Within r²SCAN+rVV10, ordered GeSe0.5S0.5 (space group R3m) is found to have a mass density of 4.90 g/cm3, an energy relative to competing phases of 81 meV per atom and an energy of cohesion of 3.66 eV per atom.
Within DFT-r2SCAN, ZnNbSi (space group Cmcm) is found to have a mass density of 6.68 g/cm3, an energy of cohesion of 4.47 eV per atom and an electronic density of states at the Fermi level N(EF) of 0.664 per eV per atom.
Within DFT-r2SCAN, Al4TiC4 (space group P-3m1) is found to have a mass density of 3.38 g/cm3, an energy relative to competing phases of 51 meV per atom, an energy of cohesion of 5.84 eV per atom and an electronic density of states at the Fermi level N(EF) of 0.14 per eV per atom.
CaGe2O5 (space group P-1) was studied in r²SCAN+rVV10, where its mass density equals 4.90 g/cm3, its energy relative to competing phases equals 7 meV per atom and its energy of cohesion equals 5.42 eV per atom. Experiment gives CaGe2O5 (phase not stated) a density of 4.86 g/cm³.
SnBeCs2Te4 (space group Fddd) was studied in r²SCAN+rVV10, where its mass density equals 4.63 g/cm3, its energy relative to competing phases equals 44 meV per atom and its energy of cohesion equals 3.08 eV per atom.
Within DFT-r2SCAN, AlK6O3 (space group P-1) is found to have a mass density of 1.30 g/cm3, an energy relative to competing phases of 50 meV per atom, an energy of cohesion of 3.19 eV per atom and an electronic density of states at the Fermi level N(EF) of 0.29 per eV per atom.
Sc4N3 (space group R-3m) was studied in DFT-r2SCAN, where its mass density equals 3.94 g/cm3, its energy relative to competing phases equals 12 meV per atom, its energy of cohesion equals 6.23 eV per atom and its electronic density of states at the Fermi level N(EF) equals 0.25 per eV per atom.
Within r²SCAN+rVV10, Pb3CaTe4 (space group Pm-3m) is found to have a mass density of 7.20 g/cm3, an energy relative to competing phases of 6 meV per atom and an energy of cohesion of 3.54 eV per atom.
Within r²SCAN+rVV10, BeSrI4 (space group I4_1/a) is found to have a mass density of 4.72 g/cm3, an energy relative to competing phases of 57 meV per atom and an energy of cohesion of 3.16 eV per atom.
Within r²SCAN+rVV10, HgBa2Ge (space group Fm-3m) is found to have a mass density of 6.75 g/cm3, an energy relative to competing phases of 14 meV per atom, an energy of cohesion of 2.97 eV per atom and an electronic density of states at the Fermi level N(EF) of 0.05 per eV per atom.
Within DFT-r2SCAN, Be3Ru (space group I4/mmm) is found to have a mass density of 5.69 g/cm3, an energy relative to competing phases of 47 meV per atom, an energy of cohesion of 4.78 eV per atom and an electronic density of states at the Fermi level N(EF) of 0.08 per eV per atom.
sulvanite-type copper tantalum sulfide (space group P-43m) was studied in DFT-r2SCAN, where its mass density equals 5.01 g/cm3, its energy relative to competing phases equals -64 meV per atom and its energy of cohesion equals 4.65 eV per atom.
Mo2Nb2O11 (space group Cmm2) was studied in r²SCAN+U, where its mass density equals 4.31 g/cm3, its energy relative to competing phases equals 83 meV per atom and its electronic density of states at the Fermi level N(EF) equals 0.13 per eV per atom.
Within DFT-r2SCAN, Cd4MgGe2Te4Se3 (space group P3m1) is found to have a mass density of 5.43 g/cm3, an energy relative to competing phases of 45 meV per atom and an energy of cohesion of 2.74 eV per atom.
Within r²SCAN+rVV10, SnGe2Te3 (space group Cm) is found to have a mass density of 6.24 g/cm3, an energy relative to competing phases of 24 meV per atom and an energy of cohesion of 3.30 eV per atom.
CaGeO3 (calcium metagermanate) (space group I4_1/a) was studied in DFT-r2SCAN, where its mass density equals 4.41 g/cm3, its energy relative to competing phases equals -9 meV per atom and its energy of cohesion equals 5.43 eV per atom. Measurements on it find a density of 4.44 g/cm³ (garnet).
Pt2PdS3 (space group Pmmm) was studied in DFT-r2SCAN, where its mass density equals 8.75 g/cm3, its energy relative to competing phases equals 2 meV per atom and its energy of cohesion equals 4.57 eV per atom.
PbAs2Te4 (space group C2/c) was studied in r²SCAN+rVV10, where its mass density equals 6.38 g/cm3, its energy relative to competing phases equals 35 meV per atom and its energy of cohesion equals 2.86 eV per atom.
Within DFT-r2SCAN, Mg5LaSb9Se9S11 (space group P1) is found to have a mass density of 4.17 g/cm3, an energy relative to competing phases of 28 meV per atom and an energy of cohesion of 3.41 eV per atom.
VLu3O7 (space group C2/m) was studied in DFT-r2SCAN, where its mass density equals 7.73 g/cm3, its energy relative to competing phases equals 49 meV per atom and its energy of cohesion equals 6.89 eV per atom.
MoCsOBr2F3 (space group C2/m) was studied in rev-vdW-DF2, where its mass density equals 3.84 g/cm3 and its energy relative to competing phases equals 37 meV per atom.
YSiHBrF3 (space group P2/m) was studied in DFT-r2SCAN, where its mass density equals 2.99 g/cm3, its energy relative to competing phases equals 87 meV per atom and its energy of cohesion equals 4.81 eV per atom.
Within r²SCAN+U, Ti4GeV2O15 (space group C2/c) is found to have a mass density of 4.47 g/cm3 and an energy relative to competing phases of 39 meV per atom.
TaOBr3 (tantalum oxide tribromide) (space group P2_1/m) was studied in DFT-r2SCAN, where its mass density equals 4.75 g/cm3, its energy relative to competing phases equals 34 meV per atom and its energy of cohesion equals 4.59 eV per atom.